Formula	System	Functional	Remark	Result
aqueous cleavage of the Si-Ge bond of Si(OH)2-Ge on an edge of a ten-atom cage cut from silicon and capped with H, as on a (100) face, with Si elsewhere (a cluster model of SiGe) by OH⁻	with 3 extra explicit water molecules and 1 M etchant, via an associative route	r²SCAN-D4/SMD//B3LYP-D4	this method missed its lab check	relative Gibbs energy of the pre-reactive complex (25 °C, separated reactants as zero) -30.6 kJ mol⁻¹; activation free energy from the separated reactants to the first transition state (Si–O bond formation) at 25 °C 30.2 kJ mol⁻¹; ΔG of the first intermediate (adduct) vs. separated reactants at 25 °C -10.2 kJ mol⁻¹; G(INT2) − G(separated reactants) at 25 °C (bond broken, new group on the center) -62.9 kJ mol⁻¹; Gibbs free energy of TS3 (H transfer) relative to the separated reactants at 25 °C -44.9 kJ mol⁻¹; relative free energy of the product complex (PC) at 25 °C, with the sum of the isolated reactants set to zero -95.3 kJ mol⁻¹
the aqueous cleavage of the Si-Ge bond of Si(OH)3-GeH3 (a cluster model of SiGe) by acid hydrolysis with H3O⁺	3 further explicit waters, etchant at 1 mol/L, associative path	ωB97M-V/C-PCM//B3LYP-D4	this method missed its lab check; probably too high, as the hydronium must stay beside the bond	relative Gibbs energy of the pre-reactive complex (25 °C, separated reactants as zero) 25.6 kJ mol⁻¹; activation free energy from the separated reactants to the first transition state (Si–O bond formation) at 25 °C 87.7 kJ mol⁻¹; ΔG of the first intermediate (adduct) vs. separated reactants at 25 °C 88.6 kJ mol⁻¹; ΔG_TS2 (Si-Ge breaking + H transfer, T = 25 °C, relative to the free reactants) 141.5 kJ mol⁻¹; G(INT2) − G(separated reactants) at 25 °C (bond broken, new group on the center) 126.6 kJ mol⁻¹; relative free energy of the product complex (PC) at 25 °C, with the sum of the isolated reactants set to zero -41.6 kJ mol⁻¹
aqueous cleavage of the Ti-N bond of Ti(OH)3-NHTi(OH)3 (a cluster model of the oxidised surface of a nitride of Ti) by acetic acid	pathway with the entering group first bound to the metal, at 1 M etchant with 3 more explicit waters	PBE0-D3(BJ)/SMD//B3LYP-D4	this method missed its lab check; includes the metal's uptake of water; the metal may hold too few waters; forms with a further bridge, which can be much lower, were left out	relative Gibbs energy of the pre-reactive complex (25 °C, separated reactants as zero) -26.0 kJ mol⁻¹; activation free energy from the separated reactants to the first transition state (Ti–O bond formation) at 25 °C -9.7 kJ mol⁻¹; relative Gibbs energy ΔG of the intermediate (bond uncleaved, incoming non-water group bound to the metal, 25 °C, separated reactants as zero) -32.0 kJ mol⁻¹; relative free energy of the product complex (PC) at 25 °C, with the sum of the isolated reactants set to zero -80.5 kJ mol⁻¹
Si–Si bond oxidation by H₂O₂ in water (Si(OH)₃-Si(GeH₃)₃ cluster model of SiGe)	explicit solvation by 3 extra waters, 1 molar etchant, oxidation in more than one elementary step	PBE0-D3(BJ)/SMD//B3LYP-D4	this method missed its lab check	relative Gibbs energy of the pre-reactive complex (25 °C, separated reactants as zero) 14.7 kJ mol⁻¹; Gibbs energy of the addition intermediate at 25 °C measured from the isolated reactants 69.2 kJ mol⁻¹; Gibbs free energy change from the free reactants to the second transition state (Si–O bond forms as the Si–Si and O–O bonds break, with 2 hydrogen transfers) at 25 °C 83.0 kJ mol⁻¹; relative free energy of the product complex (PC) at 25 °C, with the sum of the isolated reactants set to zero -488.1 kJ mol⁻¹
Ti–N bond cleavage in TiF₃-NH₂ (a cluster model of the oxidized titanium nitride surface) by F⁻ in aqueous solution	pathway with the entering group first bound to the metal, at 1 M etchant with 3 more explicit waters	LC-ωPBE-D3(BJ)/SMD//B3LYP-D4	this method missed its lab check; includes the metal's uptake of water; the metal may hold too few waters	relative Gibbs energy of the pre-reactive complex (25 °C, separated reactants as zero) -95.1 kJ mol⁻¹
the aqueous cleavage of the Si-O bond of Si(OSiH3)(OH)2-OSiH3 (a cluster model of SiO2) by acid hydrolysis with H3O⁺	2 further explicit waters, etchant at 1 mol/L, associative path	DLPNO-CCSD(T)/CBS//B3LYP-D4 plus ωB97M-V/SMD solvation	this method missed its lab check; probably too high, as the hydronium must stay beside the bond	relative Gibbs energy of the pre-reactive complex (25 °C, separated reactants as zero) 27.4 kJ mol⁻¹; relative Gibbs energy of TS1 (Si-O bond forming and H transfer, 25 °C, separated reactants taken as zero) 87.0 kJ mol⁻¹; Gibbs energy of the addition intermediate at 25 °C measured from the isolated reactants 75.9 kJ mol⁻¹; ΔG_TS2 (Si-O breaking + H transfer, T = 25 °C, relative to the free reactants) 87.9 kJ mol⁻¹; relative free energy of the product complex (PC) at 25 °C, with the sum of the isolated reactants set to zero 50.5 kJ mol⁻¹
Al–N bond cleavage in AlF₂(H₂O)-NHAl(OH)₂(H₂O) (a cluster model of AlN) by F⁻ in aqueous solution	pathway with the entering group first bound to the metal, at 1 M etchant with 3 more explicit waters	ωB97M-V/SMD//B3LYP-D4	this method missed its lab check; includes the metal's uptake of water; the metal may hold too few waters; forms with a further bridge, which can be much lower, were left out	relative Gibbs energy of the pre-reactive complex (25 °C, separated reactants as zero) -15.9 kJ mol⁻¹; first transition-state Gibbs energy referenced to infinitely separated reactants (aluminum–fluorine bond formation and 2 hydrogen transfers, 25 °C) 16.0 kJ mol⁻¹; relative Gibbs energy ΔG of the intermediate (bond uncleaved, incoming non-water group bound to the metal, 25 °C, separated reactants as zero) -40.3 kJ mol⁻¹; Gibbs energy of the Al–N cleavage transition state (TS2) at 25 °C measured from the reactants at infinite separation 9.3 kJ mol⁻¹; relative free energy of the product complex (PC) at 25 °C, with the sum of the isolated reactants set to zero -73.3 kJ mol⁻¹
NH₃-assisted oxidation by H₂O₂ in water of the Ge-Si bond in a GeH(SiH₃)(OH)-SiH₃ cluster representing SiGe	microsolvated by 3 additional waters, 1 M etchant with its components preassociated, oxidation via a stepwise route	LC-ωPBE-D3(BJ)/SMD//B3LYP-D4	this method missed its lab check	relative Gibbs energy of the pre-reactive complex (25 °C, separated reactants as zero) 23.7 kJ mol⁻¹; relative Gibbs energy of TS1 (Si-O bond forming and H transfer, 25 °C, separated reactants taken as zero) 55.7 kJ mol⁻¹; free energy of the intermediate before bond cleavage with respect to the isolated reactants at 25 °C 45.5 kJ mol⁻¹; Gibbs energy of the second transition state relative to the separated reactants (Ge-O forms, Ge-Si breaks, O-O breaks and 2 H transfers, 25 °C) 97.6 kJ/mol; relative free energy of the product complex (PC) at 25 °C, with the sum of the isolated reactants set to zero -414.5 kJ mol⁻¹
Si-H bond cleavage of cluster Si(GeH₃)₃-H (SiGe model) by acid hydrolysis, H₃O⁺(aq)	extra explicit H2O: 3, etchant: 1 mol/L, pathway: direct, no adduct	ωB97M-V/C-PCM//B3LYP-D4	this method missed its lab check; probably too high, as the hydronium must stay beside the bond	relative Gibbs energy of the pre-reactive complex (25 °C, separated reactants as zero) 60.9 kJ mol⁻¹; Gibbs free energy of activation for Si–O bond formation, Si–H bond cleavage and 3 H transfers at 25 °C relative to the separated reactants 158.6 kJ mol⁻¹; relative free energy of the product complex (PC) at 25 °C, with the sum of the isolated reactants set to zero 12.2 kJ mol⁻¹
In–O bond breaking mediated by two HF in the In₂O₃ model compound In(OH)₂(H₂O)-OIn(OH)₂(H₂O) in water	3 additional explicit water molecules, 1 M preassociated etchant, incoming ligand binds to the metal first	PBE0-D3(BJ)/SMD//B3LYP-D4	this method missed its lab check; includes the metal's uptake of water; the metal may hold too few waters; forms with a further bridge, which can be much lower, were left out	relative Gibbs energy of the pre-reactive complex (25 °C, separated reactants as zero) -83.5 kJ mol⁻¹; activation free energy from the separated reactants to the first transition state (In–F bond formation) at 25 °C -60.7 kJ mol⁻¹; G(first intermediate) − G(separated reactants) at 25 °C (intermediate with the bond intact and a new non-water group on the metal) -91.2 kJ mol⁻¹; ΔG‡(TS2) with respect to the separated reactants for In–F bond formation at 25 °C -62.9 kJ mol⁻¹; ΔG(IM2) relative to isolated reactants (bond unbroken, new metal-bound group other than H₂O, T = 25 °C) -107.2 kJ mol⁻¹; free energy of the third transition state (In-O bond breaking) with respect to the isolated reactants at 25 °C -71.6 kJ mol⁻¹
the aqueous cleavage of the Si-N bond of Si(NHSiH3)(NH2)2-NH2 (a cluster model of silicon nitride) by H2F3⁻	3 further explicit waters, etchant at 1 mol/L, associative path	ωB97M-V/C-PCM//B3LYP-D4	this method missed its lab check	relative Gibbs energy of the pre-reactive complex (25 °C, separated reactants as zero) 8.3 kJ mol⁻¹; activation free energy from the separated reactants to the first transition state (Si–F bond formation) at 25 °C 34.9 kJ mol⁻¹; ΔG of the first intermediate (adduct) vs. separated reactants at 25 °C -30.5 kJ mol⁻¹; relative Gibbs energy of the adduct INT2 (25 °C, separated reactants as zero) -32.3 kJ mol⁻¹; ΔG_TS2 (Si-N breaking + H transfer, T = 25 °C, relative to the free reactants) -10.3 kJ mol⁻¹; relative free energy of the product complex (PC) at 25 °C, with the sum of the isolated reactants set to zero -86.9 kJ mol⁻¹
Hf-O bond-breaking step in wet etching of HfO₂ (modeled by the Hf(OH)₃-OHf(OH)₃ cluster) by liquid water	neat H₂O, hydrolytic route, 4 added explicit H₂O	PBE0-D3(BJ)/SMD//B3LYP-D4	this method missed its lab check; includes the metal's uptake of water; the metal may hold too few waters; forms with a further bridge, which can be much lower, were left out	relative Gibbs energy of the pre-reactive complex (25 °C, separated reactants as zero) -90.1 kJ mol⁻¹; Gibbs energy of the activated complex for hafnium–oxygen bond rupture minus that of the isolated reactants at 25 °C -30.2 kJ mol⁻¹; relative free energy of the product complex (PC) at 25 °C, with the sum of the isolated reactants set to zero -63.1 kJ mol⁻¹
W-O bond breaking by HF(aq) in WO₃ modeled as a WO₂(OH)-OWO₂OH cluster	pathway with the entering group first bound to the metal, at 1 M etchant with 2 more explicit waters	r²SCAN-D4/SMD//B3LYP-D4	this method missed its lab check; includes the metal's uptake of water; the metal may hold too few waters; forms with a further bridge, which can be much lower, were left out	relative Gibbs energy of the pre-reactive complex (25 °C, separated reactants as zero) -17.5 kJ mol⁻¹; relative Gibbs energy of TS1 (W-F bond forming and H transfer, 25 °C, separated reactants taken as zero) -18.3 kJ mol⁻¹; G(first intermediate) − G(separated reactants) at 25 °C (intermediate with the bond intact and a new non-water group on the metal) -48.2 kJ mol⁻¹; ΔG(separated reactants → TS2) at 25 °C with 2 H transfers in TS2 -10.9 kJ mol⁻¹; ΔG(IM2) relative to isolated reactants (bond unbroken, new metal-bound group other than H₂O, T = 25 °C) -32.8 kJ mol⁻¹; relative free energy of the product complex (PC) at 25 °C, with the sum of the isolated reactants set to zero -31.1 kJ mol⁻¹
the aqueous cleavage of the Si-O bond of SiF-O at a corner of the cube Si8O12, whose other corners bear H (a cluster model of SiO2) by OH⁻	3 further explicit waters, etchant at 1 mol/L, associative path	r²SCAN-D4/SMD//B3LYP-D4	this method missed its lab check	relative Gibbs energy of the pre-reactive complex (25 °C, separated reactants as zero) 35.4 kJ mol⁻¹; activation free energy from the separated reactants to the first transition state (Si–O bond formation) at 25 °C 49.4 kJ mol⁻¹; Gibbs energy of the addition intermediate at 25 °C measured from the isolated reactants -28.7 kJ mol⁻¹; Gibbs energy of the Si–O cleavage transition state (TS2) at 25 °C measured from the reactants at infinite separation 4.6 kJ mol⁻¹; relative free energy of the product complex (PC) at 25 °C, with the sum of the isolated reactants set to zero -38.8 kJ mol⁻¹
Si–Ge bond oxidation in Si(OH)F₂-GeH₃ (SiGe cluster model) by aqueous H₂O₂	explicit solvation by 3 extra waters, 1 molar etchant, oxidation in more than one elementary step	ωB97M-V/SMD//B3LYP-D4	this method missed its lab check	relative Gibbs energy of the pre-reactive complex (25 °C, separated reactants as zero) 25.7 kJ mol⁻¹; Gibbs energy of the addition intermediate at 25 °C measured from the isolated reactants 47.7 kJ mol⁻¹; relative free energy ΔG of transition state 2 (H transfer accompanying Ge–O formation and rupture of Si–Ge and O–O) at 25 °C with the separated reactants taken as zero 69.7 kJ mol⁻¹; relative free energy of the product complex (PC) at 25 °C, with the sum of the isolated reactants set to zero -454.8 kJ mol⁻¹
HF cleavage of Si-C in SiF₃-C₂H₅(aq), a cluster model of a low-κ film as made or after plasma	with 3 extra explicit water molecules and 1 M etchant, via an associative route	r²SCAN-D4/SMD//B3LYP-D4	this method missed its lab check	relative Gibbs energy of the pre-reactive complex (25 °C, separated reactants as zero) 29.1 kJ mol⁻¹; relative Gibbs energy of TS1 (Si-F bond forming and H transfer, 25 °C, separated reactants taken as zero) 35.8 kJ mol⁻¹; Gibbs energy of the addition intermediate at 25 °C measured from the isolated reactants 23.2 kJ mol⁻¹; Gibbs energy of the second transition state relative to the separated reactants (Si-O forms, Si-C breaks and 2 H transfers, 25 °C) 118.7 kJ/mol; relative free energy of the product complex (PC) at 25 °C, with the sum of the isolated reactants set to zero -81.3 kJ mol⁻¹
Si-O bond of Si(OH)₃-OC₂H₅ (model cluster of deposited SiO₂) cleaved in water by HF	with 3 extra explicit water molecules and 1 M etchant, via an associative route	DLPNO-CCSD(T)/CBS//B3LYP-D4 plus ωB97M-V/SMD solvation	this method missed its lab check	relative Gibbs energy of the pre-reactive complex (25 °C, separated reactants as zero) 19.1 kJ mol⁻¹; activation free energy from the separated reactants to the first transition state (Si–F bond formation) at 25 °C 73.8 kJ mol⁻¹; ΔG of the first intermediate (adduct) vs. separated reactants at 25 °C 56.4 kJ mol⁻¹; relative Gibbs energy of the adduct INT2 (25 °C, separated reactants as zero) 18.7 kJ mol⁻¹; free energy of the third transition state (Si-O bond breaking) with respect to the isolated reactants at 25 °C 22.2 kJ mol⁻¹; relative free energy of the product complex (PC) at 25 °C, with the sum of the isolated reactants set to zero -8.9 kJ mol⁻¹
aqueous cleavage of the Si-C bond of SiF3-CH=CH2 (a cluster model of a low-k film, as made or after a plasma) by HF	with 3 extra explicit water molecules and 1 M etchant, via an associative route	ωB97M-V/C-PCM//B3LYP-D4	this method missed its lab check	relative Gibbs energy of the pre-reactive complex (25 °C, separated reactants as zero) 34.5 kJ mol⁻¹; Gibbs energy of the addition intermediate at 25 °C measured from the isolated reactants 29.4 kJ mol⁻¹; ΔG(25 °C) for separated reactants → TS2 (2 H transfers accompanying Si–C cleavage) 114.8 kJ mol⁻¹; relative free energy of the product complex (PC) at 25 °C, with the sum of the isolated reactants set to zero -74.5 kJ mol⁻¹
In-O bond breaking in In(OH)₂(H₂O)-OZn(OH)(H₂O)₂ by aqueous HF₂⁻, as a cluster model of an oxide of In, Ga, Zn or Sn (IGZO, ITO and the like)	pathway with the entering group first bound to the metal, at 1 M etchant with 3 more explicit waters	ωB97M-V/SMD//B3LYP-D4	this method missed its lab check; includes the metal's uptake of water; the metal may hold too few waters; forms with a further bridge, which can be much lower, were left out	relative Gibbs energy of the pre-reactive complex (25 °C, separated reactants as zero) -27.9 kJ mol⁻¹; G(first intermediate) − G(separated reactants) at 25 °C (intermediate with the bond intact and a new non-water group on the metal) -41.0 kJ mol⁻¹; relative free energy of TS3 (2 H transfers, 25 °C, isolated reactants = 0) -18.9 kJ mol⁻¹
reaction of H₂O₂ with AlCl₂(H₂O)–OAl(OH)₂(H₂O) (model compound for Al₂O₃) in water that cleaves the Al–O linkage but not the reagent's O–O bond	pathway with the entering group first bound to the metal, at 1 M etchant with 3 more explicit waters	LC-ωPBE-D3(BJ)/SMD//B3LYP-D4	this method missed its lab check; includes the metal's uptake of water; the metal may hold too few waters; forms with a further bridge, which can be much lower, were left out	relative Gibbs energy of the pre-reactive complex (25 °C, separated reactants as zero) -26.5 kJ mol⁻¹; relative Gibbs energy of TS1 (Al-O bond forming and H transfer, 25 °C, separated reactants taken as zero) 16.7 kJ mol⁻¹; relative Gibbs energy ΔG of the intermediate (bond uncleaved, incoming non-water group bound to the metal, 25 °C, separated reactants as zero) -19.2 kJ mol⁻¹; Gibbs energy of the Al–O cleavage transition state (TS2) at 25 °C measured from the reactants at infinite separation 30.7 kJ mol⁻¹; relative free energy of the product complex (PC) at 25 °C, with the sum of the isolated reactants set to zero 2.9 kJ mol⁻¹
aqueous-phase scission of the yttrium–oxygen bond in Y(OH)₂(H₂O)-OY(OH)₂(H₂O) (a molecular model for Y₂O₃) by the HF₂⁻ ion	pathway with the entering group first bound to the metal, at 1 M etchant with 3 more explicit waters	ωB97M-V/C-PCM//B3LYP-D4	this method missed its lab check; includes the metal's uptake of water; the metal may hold too few waters; forms with a further bridge, which can be much lower, were left out	relative Gibbs energy of the pre-reactive complex (25 °C, separated reactants as zero) -127.6 kJ mol⁻¹; activation free energy from the separated reactants to the first transition state (Y–F bond formation) at 25 °C -121.2 kJ mol⁻¹; G(first intermediate) − G(separated reactants) at 25 °C (intermediate with the bond intact and a new non-water group on the metal) -185.4 kJ mol⁻¹; ΔG‡(TS2) with respect to the separated reactants for Y–F bond formation at 25 °C -161.0 kJ mol⁻¹; ΔG(IM2) relative to isolated reactants (bond unbroken, new metal-bound group other than H₂O, T = 25 °C) -218.3 kJ mol⁻¹; free energy of the third transition state (Y-O bond breaking) with respect to the isolated reactants at 25 °C -158.9 kJ mol⁻¹
the aqueous cleavage of the Mo-N bond of MoO2(OH)-NHMoO2OH (a cluster model of the oxidised surface of a nitride of Mo) by H2O2 (keeping its O-O bond)	3 further explicit waters, etchant at 1 mol/L, a path on which the metal first binds the new group	r²SCAN-D4/SMD//B3LYP-D4	this method missed its lab check; includes the metal's uptake of water; the metal may hold too few waters; forms with a further bridge, which can be much lower, were left out	relative Gibbs energy of the pre-reactive complex (25 °C, separated reactants as zero) -15.0 kJ mol⁻¹; activation free energy from the separated reactants to the first transition state (Mo–O bond formation) at 25 °C -8.0 kJ mol⁻¹; G(first intermediate) − G(separated reactants) at 25 °C (intermediate with the bond intact and a new non-water group on the metal) -21.8 kJ mol⁻¹; G_rel of the 2nd TS (H transfer, 25 °C, reference: reactants at infinite separation) -15.7 kJ mol⁻¹; ΔG(IM2) relative to isolated reactants (bond unbroken, new metal-bound group other than H₂O, T = 25 °C) -22.4 kJ mol⁻¹; free energy of the third transition state (Mo-N bond breaking) with respect to the isolated reactants at 25 °C -24.7 kJ mol⁻¹
aqueous oxidation of the Ge-Ge bond of Ge(OGeH3)(GeH3)2-GeH3 (a cluster model of germanium under its native oxide) by HO2⁻	explicit solvation by 3 extra waters, 1 molar etchant, oxidation in more than one elementary step	PBE0-D3(BJ)/SMD//B3LYP-D4	this method missed its lab check	relative Gibbs energy of the pre-reactive complex (25 °C, separated reactants as zero) 15.8 kJ mol⁻¹; Gibbs energy of the addition intermediate at 25 °C measured from the isolated reactants 21.1 kJ mol⁻¹; TS2 free energy at 25 °C referenced to infinitely separated reactants (Ge-O bond making, Ge-Ge and O-O bond breaking) 67.9 kJ mol⁻¹; relative free energy of the product complex (PC) at 25 °C, with the sum of the isolated reactants set to zero -331.6 kJ mol⁻¹
HF attack on Si(OH)₃-CH₂Si(OH)₃ (a cluster representing SiC or SiCO) in water leading to Si–C cleavage	with 3 extra explicit water molecules and 1 M etchant, via an associative route	ωB97M-V/SMD//B3LYP-D4	this method missed its lab check	relative Gibbs energy of the pre-reactive complex (25 °C, separated reactants as zero) 23.8 kJ mol⁻¹; relative Gibbs energy of TS1 (Si-F bond forming and H transfer, 25 °C, separated reactants taken as zero) 70.5 kJ mol⁻¹; Gibbs energy of the addition intermediate at 25 °C measured from the isolated reactants 60.0 kJ mol⁻¹; ΔG(25 °C) for separated reactants → TS2 (3 H transfers accompanying Si–C cleavage) 147.8 kJ mol⁻¹; relative free energy of the product complex (PC) at 25 °C, with the sum of the isolated reactants set to zero -87.5 kJ mol⁻¹
aqueous cleavage of the Ti-N bond of Ti(OH)3-NHTi(OH)3 (a cluster model of the oxidised surface of a nitride of Ti) by HF2⁻ with NH4⁺	3 additional explicit water molecules, 1 M preassociated etchant, incoming ligand binds to the metal first	ωB97M-V/C-PCM//B3LYP-D4	this method missed its lab check; includes the metal's uptake of water; the metal may hold too few waters; forms with a further bridge, which can be much lower, were left out	relative Gibbs energy of the pre-reactive complex (25 °C, separated reactants as zero) -32.9 kJ mol⁻¹; activation free energy from the separated reactants to the first transition state (Ti–F bond formation) at 25 °C -29.3 kJ mol⁻¹; G(first intermediate) − G(separated reactants) at 25 °C (intermediate with the bond intact and a new non-water group on the metal) -78.6 kJ mol⁻¹; ΔG‡(TS2) with respect to the separated reactants for Ti–F bond formation at 25 °C -54.4 kJ mol⁻¹; ΔG(IM2) relative to isolated reactants (bond unbroken, new metal-bound group other than H₂O, T = 25 °C) -101.4 kJ mol⁻¹; relative free energy of the product complex (PC) at 25 °C, with the sum of the isolated reactants set to zero -164.6 kJ mol⁻¹
Sn–O bond-breaking reaction in the etching of SnO₂ by aqueous HF₂⁻ with NH₄⁺, modeled by the Sn(OH)₃-OSn(OH)₃ cluster	3 additional explicit water molecules, 1 M preassociated etchant, incoming ligand binds to the metal first	LC-ωPBE-D3(BJ)/SMD//B3LYP-D4	this method missed its lab check; includes the metal's uptake of water; the metal may hold too few waters; forms with a further bridge, which can be much lower, were left out	relative Gibbs energy of the pre-reactive complex (25 °C, separated reactants as zero) -87.4 kJ mol⁻¹; relative Gibbs energy of TS1 (Sn-F bond forming and H transfer, 25 °C, separated reactants taken as zero) -69.9 kJ mol⁻¹; G(first intermediate) − G(separated reactants) at 25 °C (intermediate with the bond intact and a new non-water group on the metal) -123.1 kJ mol⁻¹; ΔG‡(TS2) with respect to the separated reactants for Sn–F bond formation at 25 °C -84.2 kJ mol⁻¹; ΔG(IM2) relative to isolated reactants (bond unbroken, new metal-bound group other than H₂O, T = 25 °C) -144.6 kJ mol⁻¹; free energy of the third transition state (Sn-O bond breaking) with respect to the isolated reactants at 25 °C -91.6 kJ mol⁻¹
aqueous-phase scission of the silicon–oxygen bond in SiF₃-OSiH₃ (a molecular model for SiO₂) by the OH⁻ ion	no extra explicit H2O, [etchant] = 1 M, associative mechanism	ωB97M-V/SMD//B3LYP-D4	this method missed its lab check; with so few waters the separated reactants lie too high, so the etchant seems too reactive	relative Gibbs energy of the pre-reactive complex (25 °C, separated reactants as zero) 15.1 kJ mol⁻¹; Gibbs energy of the addition intermediate at 25 °C measured from the isolated reactants -135.1 kJ mol⁻¹; ΔG_TS2 (Si-O breaking + H transfer, T = 25 °C, relative to the free reactants) -42.3 kJ mol⁻¹; relative free energy of the product complex (PC) at 25 °C, with the sum of the isolated reactants set to zero -90.6 kJ mol⁻¹
the aqueous cleavage of the Si-Ge bond of Si(GeH3)2(OH)-GeH3 (a cluster model of SiGe) by F⁻ with NH4⁺	3 further explicit waters, etchant at 1 mol/L, its parts already together, associative path	LC-ωPBE-D3(BJ)/SMD//B3LYP-D4	this method missed its lab check	relative Gibbs energy of the pre-reactive complex (25 °C, separated reactants as zero) 17.9 kJ mol⁻¹; ΔG of the first intermediate (adduct) vs. separated reactants at 25 °C 44.0 kJ mol⁻¹; Gibbs energy of the Si–Ge cleavage transition state (TS2) at 25 °C measured from the reactants at infinite separation 67.2 kJ mol⁻¹; G(INT2) − G(separated reactants) at 25 °C (bond broken, new group on the center) 57.9 kJ mol⁻¹; Gibbs free energy of TS3 (H transfer) relative to the separated reactants at 25 °C 56.7 kJ mol⁻¹; relative free energy of the product complex (PC) at 25 °C, with the sum of the isolated reactants set to zero -42.8 kJ mol⁻¹
Si-O bond breaking by HF(aq) in SiO₂ modeled as a Si(OSiH₃)₂(OH)-OSiH₃ cluster	with 3 extra explicit water molecules and 1 M etchant, via an associative route	DLPNO-CCSD(T)/CBS//B3LYP-D4 plus ωB97M-V/SMD solvation	this method missed its lab check	relative Gibbs energy of the pre-reactive complex (25 °C, separated reactants as zero) 28.2 kJ mol⁻¹
Si–N bond scission by aqueous HF/H₃PO₄ in the SiN_x model cluster Si(NHSiH₃)(OH)₂-NHSiH₃	with 3 extra water molecules treated explicitly, 1 mol L⁻¹ preassembled etchant, via an associative pathway	r²SCAN-D4/SMD//B3LYP-D4	this method missed its lab check	relative Gibbs energy of the pre-reactive complex (25 °C, separated reactants as zero) 3.4 kJ mol⁻¹; relative Gibbs energy of TS1 (Si-F bond forming and H transfer, 25 °C, separated reactants taken as zero) 29.9 kJ mol⁻¹; Gibbs energy of the addition intermediate at 25 °C measured from the isolated reactants -11.0 kJ mol⁻¹; Gibbs energy of the Si–N cleavage transition state (TS2) at 25 °C measured from the reactants at infinite separation -3.5 kJ mol⁻¹; relative free energy of the product complex (PC) at 25 °C, with the sum of the isolated reactants set to zero -59.5 kJ mol⁻¹
the aqueous cleavage of the Si-O bond of Si(OSiH3)(OH)F-OSiH3 (a cluster model of SiO2) by H2PO4⁻	3 further explicit waters, etchant at 1 mol/L, associative path	r²SCAN-D4/SMD//B3LYP-D4	this method missed its lab check	relative Gibbs energy of the pre-reactive complex (25 °C, separated reactants as zero) -6.0 kJ mol⁻¹; activation free energy from the separated reactants to the first transition state (Si–O bond formation) at 25 °C 16.5 kJ mol⁻¹; Gibbs energy of the addition intermediate at 25 °C measured from the isolated reactants 9.9 kJ mol⁻¹; ΔG_TS2 (Si-O breaking + H transfer, T = 25 °C, relative to the free reactants) 29.7 kJ mol⁻¹; relative free energy of the product complex (PC) at 25 °C, with the sum of the isolated reactants set to zero 11.0 kJ mol⁻¹
Sc-N bond breaking by HCl(aq) in ScN modeled as a ScF₂(H₂O)-NHSc(OH)₂(H₂O) cluster	3 additional explicit water molecules, 1 M preassociated etchant, incoming ligand binds to the metal first	ωB97M-V/C-PCM//B3LYP-D4	this method missed its lab check; includes the metal's uptake of water; the metal may hold too few waters; forms with a further bridge, which can be much lower, were left out	relative Gibbs energy of the pre-reactive complex (25 °C, separated reactants as zero) -156.0 kJ mol⁻¹; activation free energy from the separated reactants to the first transition state (Sc–Cl bond formation) at 25 °C -139.6 kJ mol⁻¹; relative Gibbs energy ΔG of the intermediate (bond uncleaved, incoming non-water group bound to the metal, 25 °C, separated reactants as zero) -176.3 kJ mol⁻¹; ΔG_TS2 (Sc-N breaking + H transfer, T = 25 °C, relative to the free reactants) -113.9 kJ mol⁻¹; relative free energy of the product complex (PC) at 25 °C, with the sum of the isolated reactants set to zero -227.6 kJ mol⁻¹